Simulation summary

CsHgSbSe3 (Cmc21), +2% biaxial strain in the (100) plane, other dimensions held
functional: PBE0@PBE
theoretical band-gap energy: 2.27 eV
expt.: unstrained CsHgSbSe3 (orthorhombic): band gap 1.65 eV